MoO dissociation step (MoO(a) → Mo(a) + O(a)) on Mo(110) with an existing carbon adlayer of 7.1 atoms/nm², 1.12 nm² cell
functional: rev-vdW-DF2
remark: this method missed its lab check on clean surfaces' barriers; the surface itself rearranges; the layer rearranges into a lower form than its reference; the layer has a lower arrangement that the search missed; the layer rearranges into a higher form than its reference, and a lower one may exist; the search may have missed a lower arrangement of the layer; may include a further rebuilding of the surface; only an estimate, as no saddle converged
reverse activation barrier from the separately adsorbed products: 0.93 eV